Simulation summary

When ordered ZnTe$_{0.5}$Se$_{0.5}$ (Cm, #8) (+0.8% biaxial strain in the (001) plane) is calculated with PBEsol (remark: doubtful), the static dielectric constant κ is 10. We ran PBEsol on Cs4ZnP2 (R-3m) (-1.6% biaxial strain in the (0001) plane) and found that its static dielectric constant κ is 9.